{"compound": "bare Ru(0001) versus amorphous SiO2 with 4.1 OH per nm²", "system": "initial uptake of tricarbonyl(trimethylenemethane)ruthenium after the inhibitor 1,2,4-triazole (100 Pa; a full layer wherever it stays), precursor at 10 Pa", "method": "transition-state theory on optB88-vdW//r2SCAN+rVV10 (no better than guessing on published processes)", "remark": "r2SCAN+rVV10 missed its lab check on sticking probabilities; first steps on ideal surfaces, not a film's selectivity; one patch of a glass that a learned potential made; the reference surface relaxed to a lower form; the slab has a lower form; this approach missed its lab check on selectivity; uptake on Ru(0001) may be too high", "log10 of the uptake rate ratio of Ru(0001) to SiO2 at 150 °C": -3.5}